{"formula": "bixbyite In2O3", "sg": "Ia-3", "case": "Te on O's site, charge +1, spin 1/2, about C1 symmetry, nucleus: In with 6 O at 2.12 to 2.25 Å, 4.24 Å from the atom with the most spin", "xc": "PBEsol on HSE06 geometries", "remark": "this charge is never the stable one; the isotropic part lacks core polarization", "Fermi contact hyperfine parameter a of ¹¹⁵In [MHz]": 170, "anisotropic ¹¹⁵In hyperfine interaction constant b (A∥ = a + 2b) [MHz]": 4.92}
{"formula": "zinc-blende InP", "case": "Si_In-V_P complex, charge +1, spin 1/2, about Cs symmetry, nucleus: In with 3 P at 2.59 to 2.67 Å and 1 In at 3.22 Å, 4.13 Å from the atom with the most spin, mean of 2 alike", "xc": "r2SCAN on HSE06 geometries", "remark": "the isotropic part lacks core polarization; in a test radical the isotropic part was over 25% off the all-electron value", "Fermi contact hyperfine parameter a of ¹¹⁵In [MHz]": 247, "anisotropic ¹¹⁵In hyperfine interaction constant b (A∥ = a + 2b) [MHz]": 7.89}
{"formula": "InGaZnO4", "sg": "P2/m", "case": "Mg on Zn's site next to W on In's site, Ga and Zn ordered in rows, charge +2, spin 1/2, on the In site with 6 O at a mean 2.19 Å, about C1 symmetry, nucleus: In with 6 O at 2.13 to 2.31 Å, 3.33 Å from the atom with the most spin", "xc": "r2SCAN on HSE06 geometries", "remark": "sensitive to the k-mesh; the isotropic part lacks core polarization", "Fermi contact hyperfine parameter a of ¹¹⁵In [MHz]": 76.4, "anisotropic ¹¹⁵In hyperfine interaction constant b (A∥ = a + 2b) [MHz]": 0.83}
{"formula": "wurtzite GaN", "case": "In_Ga-Mn_Ga complex, charge -1, spin 5/2, about Cs symmetry, nucleus: In with 4 N at 2.08 to 2.11 Å, part of the defect, 3.21 Å from the atom with the most spin", "xc": "r2SCAN on HSE06 geometries", "remark": "the isotropic part lacks core polarization", "Fermi contact hyperfine parameter a of ¹¹⁵In [MHz]": 10.4, "anisotropic ¹¹⁵In hyperfine interaction constant b (A∥ = a + 2b) [MHz]": 0.67}